Calculated properties

Task: estimate the r²SCAN on HSE06 geometries result for phosphorus replacing oxygen in β-Ga<sub>2</sub>O<sub>3</sub> (+2 charge state, spin-1/2, at the O site with 3 Ga neighbors at an average distance of 1.91 Å, near-C1 symmetry) (remark: this charge is never the stable one).
Answer: total net spin on gallium atoms 0.08 electrons, total net spin on oxygen atoms 0.34 electrons and total net spin on phosphorus atoms 0.57 electrons

Q: What does DD-PBE0 on HSE06 geometries give for Os on Ga's site in InGaZnO4 (P2/m) (Ga and Zn ordered in rows, charge +3, spin 1, about Cs symmetry)?
A: The total net spin on gallium atoms is 0.01 electrons, the total net spin on indium atoms is 0.01 electrons, the total net spin on oxygen atoms is 0.75 electrons, the total net spin on osmium atoms is 1.23 electrons and the total net spin on zinc atoms is 0.01 electrons.

Q: What does DD-PBE0 on HSE06 geometries give for zinc replacing gallium in gallium nitride GaN (net charge 0, electron spin 1/2, roughly Cs local symmetry)?
A: The total net spin on gallium atoms is -0.03 electrons, the total net spin on nitrogen atoms is 0.99 electrons and the total net spin on zinc atoms is 0.03 electrons.